PBEsol on r²SCAN+rVV10 geometries predicts that the 16-formula-unit anatase TiO2 cell containing 1 substitutional Sc_Ti and 1 interstitial H_i (lowest-energy configuration found, zero stress, space group Pm, axes of the ideal anatase cell with a ≤ b) (remark: not checked against measurements) has a mean Born effective charge of O along a of -3.21 e, a mean Born effective charge of O along b of -3.09 e, a mean Born effective charge of O along c of -2.77 e, a mean Born effective charge of H along a of 0.67 e, a mean Born effective charge of H along b of 0.53 e and a mean Born effective charge of H along c of 0.41 e. PBEsol on r²SCAN+rVV10 geometries gives SrTiO3 perovskite containing 1 titanium vacancy and 2 oxygen vacancies per 4 formula units (lowest-energy config. found, stress = 0, SG P1, pseudocubic a ≤ b ≤ c) (remark: not checked against measurements) a mean Born effective charge of O along a of -2.39 e, a mean Born effective charge of O along b of -2.50 e and a mean Born effective charge of O along c of -2.49 e. PBEsol on r²SCAN+rVV10 geometries gives TiO2:Al (rutile, 2 Al_Ti + 1 V_O in 8 f.u.) (lowest-energy arrangement considered, -2% biaxial epitaxial strain, (100) film, SG P1, axes as in ideal rutile) (remark: not checked against measurements) a mean Born effective charge of O along a of -2.60 e, a mean Born effective charge of O along b of -2.47 e and a mean Born effective charge of O along c of -3.03 e. PBEsol on r²SCAN+rVV10 geometries gives rutile TiO2 with 1 Al for Ti and 1 F for O in 8 formula units (lowest arrangement found, (110) film clamped to the lattice of MoO2, space group P1, the ideal rutile cell's axes a ≤ b) (remark: not checked against measurements) a mean Born effective charge of O along a of -2.55 e, a mean Born effective charge of O along b of -2.50 e, a mean Born effective charge of O along c of -3.31 e, a mean Born effective charge of F along a of -1.35 e, a mean Born effective charge of F along b of -1.52 e and a mean Born effective charge of F along c of -1.76 e.